Relaxed structures from a DFT study of Mg in place of Hf at the 180° domain wall on (100) in polar orthorhombic (Pca21) HfO2

They can include metastable forms and reference structures, such as a clean host or a free molecule. Learned potentials proposed many of the starting structures, and made any amorphous part.

The defect with the wall at one place (Hf63MgO128, charge -2), relaxed in r2SCAN+rVV10:
192
Lattice="5.0433 5.0175 0 -5.0433 5.0175 0 0.0001 -0.3324 41.897" pbc="T T T"
O -1.271 3.896 0.121
O 3.773 3.896 0.122
O -3.832 6.078 0.52
O 1.212 6.078 0.52
Hf -0.204 2.411 1.123
Hf -0.204 7.429 1.123
Hf -2.682 4.724 1.465
Hf 2.361 4.724 1.465
O -1.017 5.817 2.107
O 4.026 5.817 2.107
O 1.085 3.36 2.503
O 1.085 8.377 2.503
O -1.445 3.385 2.728
O -1.445 8.402 2.728
O -3.464 5.734 3.215
O 1.579 5.734 3.215
Hf -0.193 4.741 3.753
Hf -0.193 9.758 3.753
Hf 2.339 2.378 4.087
Hf 2.339 7.396 4.087
O -0.907 1.389 4.661
O -0.907 6.407 4.661
O 1.078 3.741 5.135
O 1.078 8.759 5.135
O -1.442 3.747 5.335
O 3.601 3.747 5.335
O -3.411 6.403 5.845
O 1.632 6.403 5.845
Hf -0.187 2.375 6.382
Hf -0.187 7.393 6.382
Hf -2.704 4.712 6.713
Hf 2.339 4.711 6.713
O -0.882 5.692 7.25
O 4.161 5.692 7.25
O 1.088 3.335 7.76
O 1.088 8.352 7.76
O -1.436 3.336 7.948
O -1.436 8.353 7.948
O -3.407 5.686 8.459
O 1.637 5.686 8.459
Hf -0.177 4.689 9.006
Hf -0.177 9.707 9.006
Hf 2.343 2.358 9.338
Hf 2.343 7.376 9.338
O -0.887 1.359 9.863
O -0.887 6.376 9.863
O 1.085 3.714 10.376
O 1.085 8.731 10.375
O -1.432 3.705 10.576
O 3.611 3.705 10.576
O -3.415 6.363 11.048
O 1.628 6.363 11.048
Hf -0.176 2.324 11.633
Hf -0.176 7.342 11.633
Hf -2.705 4.69 11.966
Hf 2.339 4.69 11.966
O -0.926 5.674 12.499
O 4.117 5.674 12.499
O 1.096 3.31 12.979
O 1.096 8.327 12.978
O -1.423 3.293 13.208
O -1.423 8.31 13.208
O -3.529 5.736 13.601
O 1.514 5.736 13.601
Hf -0.137 4.632 14.259
Hf -0.136 9.649 14.259
Hf 2.345 2.312 14.594
Hf 2.344 7.329 14.594
O -1.302 5.963 15.197
O 3.742 5.962 15.197
O -3.779 3.775 15.588
O 1.264 3.776 15.589
O -1.235 3.507 15.819
O -1.235 8.524 15.819
O 1.322 1.308 16.181
O 1.323 6.326 16.182
Hf -2.312 4.963 16.884
Hf 2.733 4.963 16.885
Hf 0.176 2.639 17.217
Hf 0.176 7.656 17.22
O -1.493 1.559 17.779
O -1.496 6.577 17.78
O -3.588 3.996 18.198
O 1.456 3.995 18.203
O -1.062 3.969 18.425
O 3.981 3.969 18.425
O 0.959 1.602 18.881
O 0.958 6.615 18.883
Hf -2.303 2.601 19.512
Hf 2.739 2.602 19.512
Hf -4.841 4.969 19.848
Hf 0.204 4.957 19.847
O -1.602 5.931 20.341
O 3.431 5.926 20.337
O -3.584 3.574 20.821
O 1.462 3.571 20.84
O -1.052 3.573 21.031
O -1.057 8.594 21.024
O 0.912 0.924 21.529
O 0.914 5.932 21.529
Hf -2.313 4.916 22.139
Hf 2.723 4.915 22.14
Hf 0.197 2.59 22.504
Hf 0.19 7.602 22.461
O -1.629 1.605 22.929
O -1.632 6.627 22.937
O -3.599 3.949 23.429
O 1.458 3.963 23.488
O 3.976 3.95 23.63
O -1.074 3.95 23.653
O 0.887 1.579 24.173
O 0.876 6.614 24.151
Hf -2.34 2.59 24.75
Hf 2.737 2.582 24.769
Hf -4.869 4.886 25.095
Hf 0.188 4.958 25.153
O -1.658 5.875 25.562
O 3.389 5.892 25.553
O -3.56 3.6 26.014
O 1.433 3.488 26.108
O -1.08 8.55 26.243
O -1.071 3.52 26.284
O 0.827 0.853 26.817
O 0.904 5.871 26.792
Hf 2.693 4.871 27.317
Hf -2.405 4.845 27.352
Hf 0.165 2.545 27.683
Mg 0.045 7.489 27.696
O -1.652 1.553 28.187
O -1.797 6.549 28.2
O 1.414 3.901 28.722
O -3.613 3.949 28.777
O -1.101 3.903 28.894
O 3.904 3.923 28.909
O 0.793 1.577 29.475
O 0.851 6.548 29.466
Hf -2.417 2.511 29.876
Hf 2.689 2.515 29.881
Hf -4.889 4.826 30.221
Hf 0.162 4.871 30.245
O -1.671 5.84 30.834
O 3.348 5.845 30.832
O 1.422 3.486 31.346
O -3.628 3.467 31.374
O -1.109 3.47 31.522
O -1.097 8.487 31.521
O 0.851 0.796 32.066
O 0.837 5.808 32.091
Hf -2.362 4.839 32.513
Hf 2.683 4.845 32.507
Hf 0.167 2.511 32.843
Hf 0.168 7.53 32.865
O -1.657 1.506 33.453
O -1.659 6.523 33.452
O -3.609 3.859 33.978
O 1.433 3.854 33.968
O -1.093 3.867 34.144
O 3.95 3.866 34.145
O 0.86 1.513 34.678
O 0.865 6.532 34.686
Hf -2.344 2.481 35.143
Hf 2.692 2.48 35.14
Hf -4.857 4.815 35.48
Hf 0.187 4.812 35.476
O -1.639 5.812 36.076
O 3.405 5.813 36.078
O -3.6 3.449 36.585
O 1.443 3.449 36.582
O -1.078 3.445 36.774
O -1.079 8.463 36.775
O 0.898 0.778 37.268
O 0.896 5.793 37.27
Hf -2.338 4.819 37.77
Hf 2.704 4.819 37.771
Hf 0.197 2.46 38.106
Hf 0.197 7.478 38.105
O -1.576 1.452 38.715
O -1.576 6.47 38.715
O -3.593 3.804 39.187
O 1.451 3.803 39.187
O -1.081 3.836 39.408
O 3.962 3.836 39.409
O 1.014 1.383 39.826
O 1.014 6.4 39.826
Hf -2.354 2.461 40.397
Hf 2.689 2.461 40.397
Hf -4.835 4.776 40.736
Hf 0.209 4.777 40.736
O -1.215 1.106 41.412
O -1.215 6.123 41.412
O 1.268 3.295 41.792
O 1.268 8.313 41.792

The defect with the wall at one place (Hf63MgO128, charge -2), relaxed in r2SCAN+rVV10:
192
Lattice="5.0433 5.0175 0 -5.0433 5.0175 0 0.0001 -0.3324 41.897" pbc="T T T"
O -1.273 3.876 0.104
O 3.77 3.877 0.104
O -3.828 6.077 0.464
O 1.216 6.077 0.463
Hf -0.192 2.424 1.171
Hf -0.193 7.441 1.172
Hf -2.679 4.749 1.503
Hf 2.364 4.75 1.504
O -1.004 5.824 2.064
O 4.036 5.827 2.065
O 1.087 3.391 2.486
O 1.088 8.408 2.485
O -1.437 3.418 2.711
O -1.438 8.434 2.707
O -3.456 5.787 3.166
O 1.587 5.786 3.169
Hf -0.194 4.783 3.8
Hf -0.194 9.802 3.796
Hf 2.341 2.425 4.132
Hf 2.348 7.44 4.135
O -0.883 1.459 4.626
O -0.888 6.478 4.618
O 1.089 3.816 5.119
O 1.089 8.833 5.117
O -1.439 3.808 5.316
O 3.603 3.814 5.306
O -3.403 6.47 5.815
O 1.643 6.47 5.816
Hf -0.173 2.47 6.438
Hf -0.174 7.49 6.415
Hf -2.684 4.803 6.771
Hf 2.361 4.797 6.764
O -0.845 5.77 7.196
O 4.184 5.775 7.22
O 1.109 3.43 7.752
O 1.097 8.448 7.753
O -1.423 3.446 7.937
O -1.416 8.444 7.908
O -3.352 5.806 8.445
O 1.666 5.802 8.443
Hf -0.164 4.832 9.036
Hf -0.156 9.804 9.059
Hf 2.416 2.47 9.404
Hf 2.352 7.491 9.399
O -0.794 1.536 9.807
O -0.853 6.508 9.817
O -3.905 3.882 10.369
O 1.1 3.862 10.385
O 3.611 3.91 10.502
O -1.415 3.861 10.558
O -3.391 6.53 11.094
O 1.795 6.507 11.079
Hf -0.166 2.505 11.596
Mg -0.047 7.449 11.585
Hf 2.405 4.804 11.928
Hf -2.693 4.83 11.963
O -0.826 0.811 12.462
O -0.902 5.828 12.488
O 1.072 3.479 12.998
O 1.081 8.509 13.038
O -1.433 3.445 13.17
O 3.561 3.556 13.261
O 1.662 5.833 13.721
O -3.386 5.85 13.73
Hf -0.188 4.916 14.127
Hf 4.869 4.844 14.184
Hf 2.342 2.55 14.529
Hf 2.308 7.56 14.511
O -0.879 1.543 15.102
O -0.868 6.579 15.123
O 1.076 3.91 15.63
O -3.975 3.912 15.654
O -1.458 3.926 15.782
O 3.599 3.912 15.841
O 1.642 1.569 16.36
O 1.643 6.59 16.352
Hf -0.195 2.55 16.773
Hf -0.189 7.562 16.815
Hf -2.716 4.874 17.14
Hf 2.32 4.875 17.142
O -0.891 0.869 17.734
O -0.892 5.876 17.734
O 1.058 3.528 18.255
O 1.062 8.549 18.262
O -1.458 3.519 18.417
O 3.587 3.523 18.436
O -3.402 5.873 18.972
O 1.633 5.877 18.968
Hf -0.202 4.904 19.424
Hf 4.844 4.916 19.423
Hf -2.728 2.573 19.766
Hf 2.314 2.572 19.767
O -0.894 1.59 20.353
O -0.894 6.603 20.352
O -3.983 3.946 20.87
O 1.06 3.946 20.87
O -1.462 3.953 21.042
O 3.581 3.953 21.046
O 1.621 1.606 21.579
O 1.623 6.623 21.577
Hf -0.203 2.588 22.054
Hf -0.202 7.605 22.05
Hf -2.733 4.916 22.389
Hf 2.311 4.916 22.389
O -0.917 0.911 22.975
O -0.917 5.928 22.974
O 1.05 3.572 23.481
O 1.05 8.589 23.481
O -1.466 3.571 23.675
O 3.577 3.571 23.676
O -3.443 5.928 24.164
O 1.6 5.929 24.164
Hf -0.209 4.96 24.682
Hf 4.835 4.959 24.682
Hf -2.743 2.597 25.016
Hf 2.301 2.597 25.016
O -0.962 1.602 25.617
O -0.962 6.62 25.617
O -3.984 3.968 26.08
O 1.059 3.968 26.08
O -1.459 3.992 26.308
O 3.585 3.992 26.308
O 1.486 1.553 26.72
O 1.486 6.571 26.72
Hf -0.178 2.641 27.309
Hf -0.178 7.658 27.309
Hf -2.736 4.964 27.642
Hf 2.308 4.964 27.642
O -1.33 1.31 28.316
O -1.33 6.327 28.316
O 1.23 3.505 28.686
O 1.231 8.523 28.686
O -1.268 3.773 28.92
O 3.775 3.773 28.921
O -3.746 5.963 29.302
O 1.297 5.963 29.302
Hf -2.348 2.311 29.934
Hf -2.348 7.329 29.934
Hf 0.136 4.633 30.267
Hf 0.136 9.65 30.267
O -1.517 5.733 30.899
O 3.526 5.733 30.899
O 1.42 3.289 31.296
O 1.42 8.306 31.296
O -1.1 3.312 31.531
O -1.1 8.33 31.532
O -4.116 5.675 31.996
O 0.928 5.676 31.996
Hf -2.341 4.687 32.561
Hf 2.702 4.687 32.562
Hf 0.172 2.319 32.893
Hf 0.172 7.337 32.893
O -1.627 6.359 33.457
O 3.417 6.359 33.457
O -3.615 3.704 33.925
O 1.428 3.704 33.926
O -1.09 3.707 34.137
O 3.953 3.707 34.137
O 0.894 1.35 34.629
O 0.894 6.368 34.629
Hf -2.348 2.36 35.192
Hf -2.347 7.378 35.192
Hf -4.87 4.689 35.519
Hf 0.174 4.689 35.519
O -1.628 5.695 36.052
O 3.415 5.695 36.052
O -3.611 3.338 36.552
O 1.432 3.338 36.552
O -1.092 3.345 36.763
O -1.092 8.363 36.763
O 0.899 0.691 37.225
O 0.899 5.708 37.224
Hf -2.345 4.728 37.818
Hf 2.698 4.728 37.818
Hf 0.185 2.359 38.15
Hf 0.185 7.377 38.149
O -1.588 1.373 38.685
O -1.588 6.391 38.685
O -3.613 3.737 39.158
O 1.43 3.737 39.159
O -1.093 3.757 39.393
O 3.95 3.757 39.392
O 1.017 1.312 39.78
O 1.016 6.329 39.779
Hf -2.377 2.416 40.444
Hf 2.666 2.417 40.444
Hf -4.857 4.739 40.777
Hf 0.186 4.739 40.778
O -1.207 1.09 41.382
O -1.207 6.108 41.382
O 1.27 3.277 41.771
O 1.27 8.295 41.77

The defect with the wall at one place (Hf63MgO128, charge -2), relaxed in r2SCAN+rVV10:
192
Lattice="5.0433 5.0175 0 -5.0433 5.0175 0 0.0001 -0.3324 41.897" pbc="T T T"
O -1.266 3.899 0.116
O 3.777 3.899 0.116
O -3.828 6.084 0.507
O 1.215 6.084 0.507
Hf -0.204 2.415 1.138
Hf -0.204 7.433 1.138
Hf -2.683 4.729 1.478
Hf 2.36 4.729 1.479
O -1.016 5.818 2.093
O 4.027 5.818 2.093
O 1.085 3.361 2.496
O 1.085 8.379 2.496
O -1.446 3.39 2.722
O -1.446 8.407 2.722
O -3.466 5.739 3.201
O 1.578 5.739 3.201
Hf -0.194 4.741 3.768
Hf -0.194 9.758 3.768
Hf 2.339 2.379 4.101
Hf 2.339 7.396 4.101
O -0.905 1.394 4.648
O -0.906 6.412 4.648
O 1.077 3.746 5.128
O 1.077 8.763 5.128
O -1.443 3.747 5.328
O 3.6 3.747 5.328
O -3.412 6.404 5.832
O 1.631 6.403 5.832
Hf -0.188 2.379 6.396
Hf -0.188 7.397 6.396
Hf -2.703 4.716 6.728
Hf 2.34 4.716 6.728
O -0.88 5.693 7.238
O 4.162 5.693 7.237
O 1.088 3.335 7.755
O 1.088 8.353 7.753
O -1.437 3.341 7.942
O -1.437 8.358 7.941
O -3.407 5.692 8.447
O 1.636 5.691 8.447
Hf -0.177 4.689 9.021
Hf -0.177 9.707 9.021
Hf 2.345 2.359 9.354
Hf 2.345 7.376 9.354
O -0.883 1.365 9.851
O -0.885 6.38 9.851
O 1.087 3.719 10.373
O 1.088 8.737 10.368
O -1.431 3.706 10.57
O 3.612 3.706 10.568
O -3.415 6.364 11.038
O 1.628 6.361 11.036
Hf -0.174 2.329 11.649
Hf -0.175 7.345 11.648
Hf -2.701 4.696 11.983
Hf 2.34 4.692 11.985
O -0.922 5.675 12.49
O 4.118 5.676 12.486
O 1.096 3.31 12.981
O 1.099 8.328 12.968
O -1.422 3.298 13.204
O -1.424 8.312 13.202
O -3.53 5.742 13.591
O 1.513 5.741 13.59
Hf -0.133 4.63 14.281
Hf -0.134 9.647 14.271
Hf 2.34 2.311 14.618
Hf 2.351 7.328 14.608
O -1.3 5.964 15.194
O 3.739 5.956 15.186
O -3.78 3.775 15.571
O 1.263 3.781 15.598
O -1.233 3.505 15.82
O -1.241 8.523 15.812
O 1.319 1.311 16.179
O 1.32 6.322 16.167
Hf -2.31 4.959 16.904
Hf 2.727 4.958 16.903
Hf 0.17 7.646 17.215
Hf 0.182 2.639 17.263
O -1.497 1.557 17.772
O -1.504 6.579 17.784
O -3.601 3.986 18.159
O 1.462 4 18.224
O -1.069 3.972 18.437
O 3.982 3.971 18.411
O 0.957 1.591 18.898
O 0.948 6.619 18.87
Hf -2.324 2.614 19.514
Hf 2.755 2.609 19.538
Hf -4.863 4.938 19.851
Hf 0.197 5.008 19.915
O 3.422 5.941 20.35
O -1.626 5.924 20.361
O -3.546 3.654 20.75
O 1.44 3.535 20.857
O -1.067 8.589 21.018
O -1.062 3.56 21.059
O 0.928 5.927 21.544
O 0.85 0.903 21.572
Hf -2.399 4.879 22.119
Hf 2.704 4.904 22.086
Hf 0.167 2.581 22.448
Mg 0.045 7.519 22.47
O -1.639 1.583 22.964
O -1.784 6.577 22.979
O 1.414 3.934 23.483
O -3.615 3.977 23.537
O -1.1 3.936 23.666
O 3.902 3.957 23.682
O 0.799 1.609 24.242
O 0.856 6.577 24.232
Hf -2.415 2.545 24.644
Hf 2.69 2.547 24.65
Hf -4.888 4.861 24.987
Hf 0.162 4.905 25.013
O -1.669 5.875 25.606
O 3.351 5.879 25.603
O -3.628 3.503 26.14
O 1.421 3.522 26.114
O -1.11 3.503 26.289
O -1.097 8.52 26.287
O 0.848 0.83 26.838
O 0.835 5.843 26.862
Hf -2.363 4.873 27.281
Hf 2.683 4.88 27.275
Hf 0.164 2.546 27.611
Hf 0.165 7.566 27.633
O -1.664 1.545 28.219
O -1.666 6.563 28.217
O -3.612 3.894 28.75
O 1.431 3.89 28.74
O -1.095 3.905 28.905
O 3.948 3.904 28.906
O 0.848 1.551 29.455
O 0.852 6.57 29.462
Hf -2.348 2.516 29.908
Hf 2.689 2.515 29.904
Hf 0.178 4.848 30.247
Hf -4.866 4.851 30.25
O -1.662 5.833 30.83
O 3.381 5.834 30.832
O -3.608 3.479 31.36
O 1.434 3.48 31.357
O -1.085 3.47 31.52
O -1.086 8.487 31.521
O 0.865 0.8 32.068
O 0.864 5.815 32.069
Hf -2.344 4.84 32.53
Hf 2.698 4.84 32.531
Hf 0.183 2.509 32.873
Hf 0.183 7.527 32.872
O -1.644 1.511 33.445
O -1.645 6.528 33.445
O -3.598 3.86 33.97
O 1.445 3.86 33.969
O -1.081 3.865 34.141
O 3.962 3.865 34.142
O 0.877 1.512 34.672
O 0.878 6.529 34.672
Hf -2.335 2.484 35.159
Hf 2.708 2.483 35.159
Hf -4.848 4.817 35.495
Hf 0.196 4.817 35.495
O -1.629 5.811 36.067
O 3.414 5.811 36.067
O -3.592 3.449 36.578
O 1.451 3.45 36.577
O -1.07 3.45 36.77
O -1.07 8.468 36.77
O 0.908 0.782 37.258
O 0.908 5.8 37.258
Hf -2.331 4.82 37.787
Hf 2.712 4.82 37.787
Hf 0.203 2.459 38.121
Hf 0.203 7.477 38.121
O -1.571 1.459 38.702
O -1.571 6.476 38.702
O -3.589 3.808 39.18
O 1.455 3.808 39.18
O -1.076 3.838 39.404
O 3.967 3.838 39.404
O 1.022 1.383 39.813
O 1.022 6.401 39.813
Hf -2.352 2.468 40.411
Hf 2.692 2.468 40.411
Hf -4.831 4.782 40.75
Hf 0.212 4.782 40.75
O -1.209 1.112 41.397
O -1.209 6.13 41.397
O 1.273 3.299 41.785
O 1.273 8.316 41.785

The defect with the wall at one place (Hf63MgO128, charge -2), relaxed in r2SCAN+rVV10:
192
Lattice="5.0433 5.0175 0 -5.0433 5.0175 0 0.0001 -0.3324 41.897" pbc="T T T"
O -1.27 3.895 0.119
O 3.773 3.895 0.119
O -3.833 6.087 0.497
O 1.21 6.087 0.497
Hf -0.19 2.436 1.141
Hf -0.19 7.453 1.141
Hf -2.674 4.758 1.475
Hf 2.369 4.758 1.475
O -1.016 5.853 2.093
O 4.027 5.853 2.093
O 1.087 3.412 2.496
O 1.087 8.429 2.496
O -1.437 3.434 2.727
O -1.437 8.451 2.726
O -3.459 5.799 3.196
O 1.584 5.799 3.196
Hf -0.195 4.809 3.768
Hf 4.848 4.809 3.768
Hf 2.338 2.444 4.101
Hf 2.338 7.462 4.101
O -0.899 1.472 4.648
O -0.899 6.49 4.648
O 1.081 3.83 5.128
O 1.081 8.848 5.128
O -1.445 3.834 5.327
O 3.598 3.834 5.327
O -3.414 6.496 5.836
O 1.629 6.496 5.836
Hf -0.185 2.486 6.395
Hf -0.185 7.503 6.395
Hf -2.7 4.814 6.73
Hf 2.343 4.814 6.73
O -0.88 5.803 7.234
O 4.163 5.803 7.234
O 1.084 3.455 7.759
O 1.084 8.473 7.759
O -1.436 3.46 7.938
O -1.436 8.477 7.938
O -3.395 5.816 8.454
O 1.648 5.816 8.454
Hf -0.182 4.836 9.018
Hf 4.861 4.835 9.018
Hf 2.343 2.495 9.357
Hf 2.343 7.513 9.357
O -0.869 1.525 9.843
O -0.87 6.541 9.844
O -3.954 3.882 10.374
O 1.088 3.882 10.376
O -1.436 3.872 10.553
O 3.607 3.873 10.552
O -3.401 6.543 11.065
O 1.642 6.542 11.063
Hf -0.175 2.529 11.646
Hf -0.175 7.546 11.646
Hf -2.696 4.856 11.981
Hf 2.346 4.855 11.981
O -0.88 0.832 12.46
O -0.878 5.849 12.462
O 1.087 3.494 12.993
O 1.089 8.512 12.988
O -1.429 3.511 13.183
O 3.612 3.508 13.181
O -3.413 5.871 13.652
O 1.632 5.87 13.651
Hf -0.174 4.887 14.275
Hf 4.867 4.89 14.273
Hf 2.336 2.523 14.612
Hf 2.345 7.541 14.611
O -0.916 1.547 15.1
O -0.928 6.558 15.1
O -3.947 3.91 15.587
O 1.095 3.908 15.6
O -1.424 3.923 15.823
O 3.616 3.921 15.811
O 1.516 1.48 16.214
O 1.508 6.49 16.195
Hf -0.132 2.595 16.917
Hf -0.136 7.604 16.887
Hf -2.699 4.911 17.249
Hf 2.34 4.906 17.238
O -1.306 1.258 17.797
O -1.3 6.282 17.819
O 1.265 3.442 18.224
O 1.253 8.452 18.182
O -1.246 3.716 18.44
O 3.804 3.721 18.418
O -3.722 5.906 18.807
O 1.311 5.919 18.773
Hf -2.335 2.272 19.519
Hf -2.296 7.283 19.532
Hf 0.179 4.626 19.901
Hf 0.159 9.578 19.851
O -1.528 5.647 20.41
O 3.536 5.672 20.398
O 1.443 3.197 20.838
O 1.502 8.326 20.761
O -1.068 8.261 21.025
O -1.058 3.243 21.064
O -4.149 5.617 21.537
O 0.975 5.62 21.485
Hf -2.38 4.592 22.113
Hf 2.718 4.615 22.076
Hf 0.177 2.259 22.442
Mg 0.056 7.196 22.446
O -1.769 6.282 22.997
O 3.416 6.303 22.978
O -3.603 3.717 23.54
O 1.417 3.651 23.459
O -1.086 3.65 23.661
O -1.131 8.699 23.681
O 0.813 1.336 24.236
O 0.876 6.304 24.205
Hf -2.409 2.29 24.641
Hf -2.348 7.31 24.647
Hf 0.164 4.645 25.001
Hf 0.159 9.614 24.986
O -1.65 5.633 25.607
O 3.368 5.638 25.604
O 1.428 3.289 26.105
O 1.423 8.281 26.14
O -1.106 3.268 26.289
O -1.096 8.284 26.29
O -4.188 5.621 26.834
O 0.84 5.618 26.851
Hf -2.355 4.654 27.28
Hf 2.688 4.662 27.272
Hf 0.17 2.321 27.608
Hf 0.171 7.34 27.632
O -1.668 6.354 28.218
O 3.377 6.355 28.219
O -3.614 3.695 28.747
O 1.427 3.689 28.733
O -1.091 3.705 28.902
O 3.951 3.704 28.903
O 0.853 1.358 29.453
O 0.859 6.375 29.459
Hf -2.349 2.335 29.905
Hf -2.356 7.351 29.901
Hf -4.868 4.663 30.247
Hf 0.176 4.66 30.244
O -1.655 5.663 30.828
O 3.389 5.663 30.831
O 1.438 3.317 31.355
O 1.439 8.333 31.359
O -1.087 3.307 31.52
O -1.088 8.324 31.521
O 0.863 0.644 32.065
O 0.861 5.66 32.066
Hf -2.343 4.696 32.529
Hf 2.699 4.695 32.53
Hf 0.184 2.358 32.872
Hf 0.184 7.376 32.871
O -1.652 6.393 33.446
O 3.392 6.393 33.446
O -3.604 3.733 33.967
O 1.439 3.732 33.967
O -1.082 3.738 34.139
O 3.961 3.738 34.14
O 0.878 1.392 34.671
O 0.879 6.409 34.671
Hf -2.341 2.376 35.157
Hf -2.341 7.393 35.157
Hf -4.854 4.704 35.494
Hf 0.189 4.704 35.494
O -1.627 5.713 36.067
O 3.416 5.714 36.067
O -3.593 3.358 36.577
O 1.45 3.358 36.576
O -1.077 3.359 36.772
O -1.077 8.377 36.772
O 0.901 0.699 37.257
O 0.9 5.717 37.257
Hf -2.334 4.747 37.787
Hf 2.709 4.747 37.787
Hf 0.2 2.384 38.121
Hf 0.2 7.402 38.121
O -1.58 1.391 38.709
O -1.58 6.408 38.709
O -3.601 3.757 39.176
O 1.442 3.757 39.176
O -1.082 3.78 39.404
O 3.961 3.78 39.404
O 1.018 1.341 39.813
O 1.018 6.358 39.813
Hf -2.363 2.431 40.414
Hf 2.68 2.431 40.414
Hf -4.848 4.754 40.747
Hf 0.195 4.754 40.747
O -1.207 1.101 41.409
O -1.207 6.119 41.409
O 1.274 3.295 41.783
O 1.274 8.313 41.783

The defect with the wall at one place (Hf63MgO128, charge -2), relaxed in r2SCAN+rVV10:
192
Lattice="5.0433 5.0175 0 -5.0433 5.0175 0 0.0001 -0.3324 41.897" pbc="T T T"
O -1.271 3.897 0.116
O 3.773 3.897 0.116
O -3.833 6.081 0.509
O 1.21 6.081 0.509
Hf -0.21 2.412 1.138
Hf -0.209 7.43 1.138
Hf -2.689 4.725 1.479
Hf 2.354 4.725 1.479
O -1.023 5.814 2.091
O 4.021 5.814 2.091
O 1.076 3.359 2.498
O 1.076 8.377 2.498
O -1.455 3.386 2.722
O -1.455 8.404 2.722
O -3.473 5.736 3.203
O 1.571 5.736 3.203
Hf -0.205 4.74 3.768
Hf -0.205 9.758 3.768
Hf 2.326 2.379 4.103
Hf 2.327 7.396 4.103
O -0.915 1.396 4.647
O -0.915 6.413 4.647
O 1.063 3.746 5.132
O 1.063 8.764 5.132
O -1.458 3.749 5.326
O 3.586 3.749 5.325
O -3.422 6.406 5.837
O 1.621 6.406 5.837
Hf -0.203 2.38 6.396
Hf -0.203 7.398 6.395
Hf -2.719 4.714 6.73
Hf 2.325 4.714 6.73
O -0.89 5.689 7.233
O 4.153 5.689 7.233
O 1.069 3.335 7.76
O 1.069 8.353 7.76
O -1.457 3.338 7.935
O -1.457 8.356 7.934
O -3.414 5.688 8.457
O 1.629 5.688 8.457
Hf -0.197 4.693 9.017
Hf -0.197 9.711 9.017
Hf 2.328 2.362 9.358
Hf 2.328 7.379 9.358
O -0.885 1.38 9.838
O -0.886 6.398 9.838
O 1.067 3.729 10.38
O 1.068 8.746 10.379
O -1.452 3.72 10.548
O 3.591 3.721 10.548
O -3.406 6.384 11.068
O 1.637 6.384 11.069
Hf -0.197 2.349 11.641
Hf -0.197 7.366 11.642
Hf -2.715 4.686 11.982
Hf 2.327 4.686 11.983
O -0.882 5.655 12.451
O 4.159 5.658 12.452
O 1.071 3.299 12.993
O 1.073 8.316 12.992
O -1.452 3.312 13.167
O -1.452 8.328 13.162
O -3.417 5.659 13.673
O 1.628 5.659 13.678
Hf -0.192 4.654 14.274
Hf -0.192 9.675 14.269
Hf 2.326 2.328 14.605
Hf 2.333 7.348 14.609
O -0.893 1.339 15.076
O -0.896 6.355 15.069
O 1.07 3.693 15.607
O 1.071 8.713 15.607
O -1.448 3.674 15.805
O 3.594 3.68 15.787
O -3.427 6.33 16.261
O 1.608 6.332 16.263
Hf -0.191 2.294 16.913
Hf -0.195 7.322 16.887
Hf -2.721 4.665 17.25
Hf 2.322 4.668 17.23
O -0.934 5.646 17.715
O 4.094 5.64 17.716
O 1.079 3.289 18.211
O 1.071 8.292 18.209
O -1.443 3.273 18.449
O -1.448 8.273 18.412
O -3.565 5.742 18.804
O 1.498 5.707 18.826
Hf -0.154 4.607 19.515
Hf -0.149 9.594 19.53
Hf 2.35 2.291 19.855
Hf 2.292 7.293 19.905
O -1.355 5.894 20.416
O 3.757 5.948 20.448
O 1.233 3.747 20.827
O -3.745 3.83 20.77
O -1.263 8.483 21.015
O -1.246 3.455 21.082
O 1.31 1.298 21.432
O 1.332 6.319 21.43
Hf -2.376 4.899 22.119
Hf 2.71 4.919 22.073
Hf 0.141 2.593 22.43
Mg 0.085 7.559 22.455
O -1.496 1.49 23.049
O -1.566 6.477 23.064
O 1.436 3.923 23.431
O -3.583 3.969 23.508
O -1.07 3.902 23.686
O 3.94 3.934 23.67
O 0.906 1.565 24.171
O 0.961 6.534 24.206
Hf -2.304 7.542 24.624
Hf -2.369 2.531 24.655
Hf -4.86 4.866 24.971
Hf 0.184 4.913 25.002
O -1.613 5.883 25.637
O 3.421 5.888 25.628
O -3.604 3.504 26.119
O 1.444 3.522 26.082
O -1.086 3.5 26.297
O -1.071 8.513 26.28
O 0.892 0.837 26.815
O 0.88 5.846 26.848
Hf -2.338 4.867 27.283
Hf 2.71 4.865 27.268
Hf 0.187 2.537 27.602
Hf 0.186 7.556 27.624
O -1.632 1.529 28.223
O -1.632 6.55 28.225
O -3.594 3.883 28.739
O 1.45 3.877 28.727
O -1.076 3.895 28.906
O 3.967 3.896 28.902
O 0.877 1.536 29.445
O 0.878 6.558 29.456
Hf -2.329 2.506 29.903
Hf 2.708 2.507 29.902
Hf -4.849 4.844 30.245
Hf 0.195 4.842 30.242
O -1.641 5.828 30.832
O 3.403 5.827 30.834
O -3.593 3.473 31.353
O 1.449 3.474 31.35
O -1.07 3.462 31.519
O -1.071 8.48 31.518
O 0.882 0.794 32.063
O 0.881 5.809 32.065
Hf -2.33 4.832 32.527
Hf 2.712 4.832 32.528
Hf 0.195 2.501 32.87
Hf 0.195 7.519 32.869
O -1.631 1.503 33.445
O -1.631 6.521 33.445
O -3.587 3.853 33.965
O 1.456 3.853 33.965
O -1.071 3.859 34.139
O 3.973 3.859 34.139
O 0.888 1.505 34.669
O 0.889 6.523 34.669
Hf -2.326 2.478 35.157
Hf 2.717 2.478 35.157
Hf -4.84 4.811 35.492
Hf 0.203 4.811 35.492
O -1.621 5.805 36.067
O 3.422 5.806 36.066
O -3.585 3.444 36.575
O 1.458 3.445 36.575
O -1.063 3.445 36.768
O -1.063 8.462 36.768
O 0.914 0.778 37.257
O 0.914 5.795 37.257
Hf -2.326 4.814 37.785
Hf 2.717 4.815 37.785
Hf 0.206 2.454 38.12
Hf 0.206 7.471 38.12
O -1.569 1.455 38.701
O -1.569 6.473 38.701
O -3.587 3.805 39.179
O 1.456 3.805 39.178
O -1.075 3.834 39.402
O 3.968 3.834 39.402
O 1.022 1.379 39.813
O 1.022 6.397 39.813
Hf -2.352 2.466 40.409
Hf 2.691 2.466 40.409
Hf -4.833 4.779 40.75
Hf 0.211 4.779 40.75
O -1.211 1.109 41.396
O -1.211 6.127 41.396
O 1.27 3.295 41.785
O 1.27 8.312 41.785
